Computed values

| Crystal | Case | Theory | Remark | Result |
|---|---|---|---|---|
| MoSi<sub>2</sub> film grown by thermal ALD from sequential MoO<sub>2</sub>Br<sub>2</sub> and SiH<sub>2</sub>I<sub>2</sub> exposures, in that order, on Si-terminated tetragonal-phase MoSi<sub>2</sub>(112) | doses: 10 Pa for 2 s then 100 Pa for 10 s, with 5 s purges | a mean-field microkinetic model on RPBE//rev-vdW-DF2 (worse than guessing on published processes) | this model missed its lab check; some by-products' volatility is assumed; saturation is unsure, as dense layers rebuild the surface; no growth of MoSi2, with solid SiO2 favoured; that may be false, as this functional puts deposition too far uphill; not yet steady | net Mo growth per cycle (400 °C) 0.00 atoms/nm²; net Si growth per cycle (400 °C) -0.016 atoms/nm² |
| thermal ALD of Mo on Mo(110) using CpMo(CO)2(η3-C3H5) followed by H<sub>2</sub>O<sub>2</sub> | doses: 10 Pa for 2 s then 100 Pa for 10 s, with 5 s purges | a mean-field microkinetic model on r²SCAN+rVV10//rev-vdW-DF2 (worse than guessing on published processes) | this model missed its lab check; the precursor already loosens a ligand as it lands; the model has no sink for the precursor's carbon, so any that stays limits growth; saturation is unsure, as dense layers rebuild the surface; self-limited growth, with solid MoO2 favoured | net Mo growth per cycle (200 °C) 1.0 atoms/nm²; net Mo growth per cycle (300 °C) 1.5 atoms/nm²; net Mo growth per cycle (400 °C) 1.4 atoms/nm² |